Computed values

## tetragonal Ni3P(110)/cubic BeS(110) Schottky contact
r²SCAN+rVV10 with HSE06 band edges results
remark: this method failed a lab check: a barrier's change between two metals on one substrate
electron barrier height: 1.74 eV
hole barrier height: 2.34 eV